First-principles data

| Compound | Symmetry | System | Theory | avg. NN distance r_NN [Å] | min. Si–1NN distance [Å] | First-shell Si bond distance (max.) [Å] |
|---|---|---|---|---|---|---|
| orthorhombic PtSi | Pnma | +2% uniaxial strain along [001], other dimensions held | DFT-r2SCAN | 2.421 | 2.421 | 2.878 |